formula  space group  case  functional  remark  result
AuGaS2  I-42d  -  r2SCAN  -  mean electron mass 0.08 electron masses
CsHgN3O6  R3  -1.5% biaxial strain parallel to (0001)  TASK  -  mean electron mass 0.39 electron masses
NbCrSe5  P21/m  -  r²SCAN+rVV10  -  calculated band gap 0.00 eV
Au5Sn4Bi  P3m1  -  PET-OMAD-S (machine-learned potential)  -  energy of formation -0.05 eV per atom
C6H2F4  P21/c  at 6 GPa  r²SCAN+D3(BJ)  without LO-TO splitting  top optical phonon 3313 cm⁻¹
cubic inverse perovskite Ca3GeO  -  +1% biaxial strain parallel to (001)  LDA  -  reflectance at 589 nm 38.70 %; refractive index at 589 nm 3.299; extinction coefficient at 589 nm 1.746; refractive index at 193 nm 0.862; extinction coefficient at 193 nm 1.598
ordered Cd0.5Hg0.5BeTe2  I-42m  -  r2SCAN  -  mean electron mass 0.27 electron masses
MgPb2SnTe3S  Pm  -  r2SCAN  -  volume 30.7 Å³ per atom